First-principles data

BN in Fmm2, orthorhombic, 2D form, 4L / non-SCC DFTB+LJ (tight binding) / direction-averaged hole mass mh (harmonic mean): 0.652 m_0
Sc3Al2InN6 in Cm / vdW-DF-cx / direction-averaged hole mass mh (harmonic mean): 0.602 m_0
Sn3ZnO4 in I4mm, tetragonal / r²SCAN+D3(BJ)-ATM / direction-averaged hole mass mh (harmonic mean): 1.010 m_0
Sb4Se3Te3 in Pm / PBE+D3(BJ) / direction-averaged hole mass mh (harmonic mean): 0.695 m_0
Janus SnSSe, 2D form, 1-layer slab / revTPSS / direction-averaged hole mass mh (harmonic mean): 0.355 m_0
Cd2PI in R3m, rhombohedral / DFT (r2SCAN) / direction-averaged hole mass mh (harmonic mean): 0.175 m_0
Nb2CaLi2O7 in Cmcm, orthorhombic / r²SCAN+rVV10 (remark: doubtful) / direction-averaged hole mass mh (harmonic mean): 2.215 m_0
HfSnW2O10 in Pm / DFT (PBEsol) / direction-averaged hole mass mh (harmonic mean): 2.142 m_0 / energy relative to the composition-weighted average of SnWO5 and HfWO5 in their Pm forms: 12.81 meV atom⁻¹
orthorhombic SiP2 in Pbam, orthorhombic, 2D form, 2L / PBE+D3(BJ) / direction-averaged hole mass mh (harmonic mean): 1.051 m_0
Al5P3As2 in Imm2 / DFT (PBE) / direction-averaged hole mass mh (harmonic mean): 0.307 m_0
TaLiO3 in C2/m, monoclinic / DFT (PBEsol) (remark: doubtful) / direction-averaged hole mass mh (harmonic mean): 1.438 m_0
Zn3Hg2S4Se in R3m, rhombohedral / PBEsol+D3 / direction-averaged hole mass mh (harmonic mean): 0.220 m_0
2H β-GaSe, 2D form, 3L / LDA (VWN) / direction-averaged hole mass mh (harmonic mean): 1.740 m_0
Cd2ZnMg2O5 in Cm, monoclinic / DFT (PBEsol) (remark: doubtful) / direction-averaged hole mass mh (harmonic mean): 0.592 m_0
ordered In0.5Ga0.5S in R3m, rhombohedral, 2D form, 1-layer slab / r²SCAN+D3(BJ) / direction-averaged hole mass mh (harmonic mean): 3.503 m_0
WTiAgNaO6 in R3, rhombohedral / LDA+U (remark: doubtful) / direction-averaged hole mass mh (harmonic mean): 2.052 m_0 / energy relative to the composition-weighted average of Na2TiWO6 and Ag2TiWO6 in their R3 forms: -0.433 meV atom⁻¹